We ran rev-vdW-DF2 on CH3C(CH)CHC(CH3)CH2O on Ru(10-11) and found that its shortest C–Ru bond length between adsorbate and surface is 2.05 Å, its shortest O–Ru bond length between adsorbate and surface is 2.07 Å, its C–H bond distance in the adsorbate is 1.15 Å, its max. C-C bond length (adsorbate) is 1.52 Å and its C–O bond distance in the adsorbate is 1.45 Å.